DFT results

When HfPd2CoSi4 in Pm, #6 is calculated with PET-OMat-S (machine-learned potential) (remark: doubtful: it relaxed to a cell whose proportions differ from the given one's by over 8%; without LO-TO splitting), the highest optical phonon frequency at Γ is 412 1/cm.
When MnCo2Ni5 in Cmmm, #65 is calculated with MEAM (force field) (remark: without LO-TO splitting), the highest optical phonon frequency at Γ is 308 1/cm.
We ran HSE06 on β-Mn2V2O7 in C2/m (-2.4% biaxial strain in the (001) plane) (remark: without LO-TO splitting) and found that its highest optical phonon frequency at Γ is 932 1/cm.
When rock-salt TlCl in Fm-3m (-1% biaxial strain in the (110) plane) is calculated with HSE06 (remark: without LO-TO splitting), the highest optical phonon frequency at Γ is 71 1/cm. Experiment gives unstrained TlCl (Pm-3m) a zone-centre TO phonon of 63 cm⁻¹ (infrared reflectivity oscillator fit).
We ran r2SCAN on ScYSe3 in P21/m (remark: without LO-TO splitting) and found that its highest optical phonon frequency at Γ is 292 1/cm.
We ran HSE03 on TiZnIn2 in P4/mmm, #123 (remark: without LO-TO splitting) and found that its highest optical phonon frequency at Γ is 237 1/cm.
When HfSi5CGe5 in P3m1, #156 is calculated with PET-OMat-S (machine-learned potential) (remark: without LO-TO splitting), the highest optical phonon frequency at Γ is 713 1/cm.
We ran rVV10 on C2H6N4Se2 in P21/c, #14 (at 4.5 GPa) (remark: without LO-TO splitting) and found that its highest optical phonon frequency at Γ is 3257 1/cm.
We ran MACE-MPA-0 (machine-learned potential) on Y3ScIn4O12 in Pm (remark: without LO-TO splitting) and found that its highest optical phonon frequency at Γ is 595 1/cm.
We ran PBEsol on C15 PuAl2 (remark: not the ground state; without LO-TO splitting) and found that its highest optical phonon frequency at Γ is 426 1/cm.
When Zn3Hg3Se5Te in P3m1, #156 is calculated with SG4 (remark: without LO-TO splitting), the highest optical phonon frequency at Γ is 223 1/cm.
We ran PET-OMat-S (machine-learned potential) on In2S2Se in I41md, #109 (remark: without LO-TO splitting) and found that its highest optical phonon frequency at Γ is 322 1/cm.
We ran CHGNet 0.3.0+D3(BJ) (machine-learned potential) on C2H2N2S2 in Pbca, #61 (at 4.5 GPa) (remark: without LO-TO splitting) and found that its highest optical phonon frequency at Γ is 2916 1/cm.
When Hf6IrCo in I4/mmm, #139 is calculated with MACE-MPA-0 (machine-learned potential) (remark: without LO-TO splitting), the highest optical phonon frequency at Γ is 129 1/cm.
When Y2ScInN4 in C2/m is calculated with PET-OMat-S+D3(BJ) (machine-learned potential) (remark: without LO-TO splitting), the highest optical phonon frequency at Γ is 579 1/cm.
We ran PBEsol on a sheet of Pb2SSe (remark: without LO-TO splitting) and found that its highest optical phonon frequency at Γ is 244 1/cm.
We ran PET-OMat-S (machine-learned potential) on Ga6NP5 in P3m1 (remark: without LO-TO splitting) and found that its highest optical phonon frequency at Γ is 559 1/cm.
When Ta4InC2As in P-6m2, #187 is calculated with HSE06 (remark: without LO-TO splitting), the highest optical phonon frequency at Γ is 667 1/cm.
We ran PBEsol on MgPd6Ga in P4/mmm, #123 (remark: without LO-TO splitting) and found that its highest optical phonon frequency at Γ is 266 1/cm.
We ran SevenNet-l3i5 (machine-learned potential) on Sr6ZnIn in Cmmm, #65 (remark: without LO-TO splitting) and found that its highest optical phonon frequency at Γ is 110 1/cm.
We ran LDA on VMnCoCu in Pmmm, #47 (remark: doubtful; without LO-TO splitting) and found that its highest optical phonon frequency at Γ is 309 1/cm.
We ran MACE-MPA-0 (machine-learned potential) on LaLuO3 in P3m1 (remark: without LO-TO splitting) and found that its highest optical phonon frequency at Γ is 504 1/cm.
We ran r2SCAN+rVV10 on CSe2 in P42/mnm, #136 (at 2 GPa) (remark: without LO-TO splitting) and found that its highest optical phonon frequency at Γ is 1297 1/cm.
We ran PET-OMat-S (machine-learned potential) on Cr2MoAg12 in I4/m (remark: without LO-TO splitting) and found that its highest optical phonon frequency at Γ is 176 1/cm.
We ran rVV10 on C30H36Br2N2O4 in P-1 (at 0.5 GPa) (remark: doubtful: the cell isn't fully relaxed; without LO-TO splitting) and found that its highest optical phonon frequency at Γ is 3126 1/cm.
We ran PET-OMat-S (machine-learned potential) on CoAl2 in Fm-3m, #225 (remark: without LO-TO splitting) and found that its highest optical phonon frequency at Γ is 315 1/cm.
When LuCo2Ga2 in I4/mmm, #139 is calculated with PET-OMat-S (machine-learned potential) (remark: without LO-TO splitting), the highest optical phonon frequency at Γ is 293 1/cm.
When tetragonal PbBi2Ta2O9 is calculated with SevenNet-l3i5 (machine-learned potential) (remark: without LO-TO splitting), the highest optical phonon frequency at Γ is 749 1/cm.
We ran MACE-MPA-0 (machine-learned potential) on LiMgAu8Zn2Ga4 in I4/mmm, #139 (remark: without LO-TO splitting) and found that its highest optical phonon frequency at Γ is 305 1/cm.
We ran MACE-MPA-0 (machine-learned potential) on AuCo2Sn2 in Pmma, #51 (remark: without LO-TO splitting) and found that its highest optical phonon frequency at Γ is 224 1/cm.
We ran PBEsol on Ni5Au2Sn in I4/mmm, #139 (remark: without LO-TO splitting) and found that its highest optical phonon frequency at Γ is 253 1/cm.
We ran MACE-MPA-0 (machine-learned potential) on Ba4Al2Ge2AsP in Pm, #6 (remark: doubtful: it relaxed to a cell whose proportions differ from the given one's by over 8%; without LO-TO splitting) and found that its highest optical phonon frequency at Γ is 406 1/cm.